Computed values

Within HSE06, germanium-site mercury (Hg_Ge) in rutile GeO2 (charge +1, spin 1/2, about D2h symmetry, nucleus: Ge with 6 O at 1.84 to 1.92 Å, 2.96 Å from the atom with the most spin, mean of 2 alike) is found to have a nuclear quadrupole coupling constant CQ of ⁷³Ge of -20.6 MHz, an EFG asymmetry (Vxx − Vyy)/Vzz of 0.77, a net unpaired spin inside the atomic Voronoi polyhedron of 0.000 electrons, a local s-channel spin population (PAW-sphere projection) of -0.001 electrons, an integrated p spin density inside the atomic PAW sphere of -0.001 electrons and an integrated d spin density inside the atomic PAW sphere of 0.001 electrons.